First-principles data

At the r²SCAN+rVV10 on rescaled r²SCAN geometries level, N_i in NbC (niobium carbide) (Fm-3m) (most stable site, N taken from NH3 with release of H2) (remark: not checked against measurements; the defect's cell may have distorted, which slightly raises its energy) shows a solution energy E_sol excluding zero-point energy of 4.56 eV and a solution energy E_sol with r²SCAN ZPE of 4.17 eV.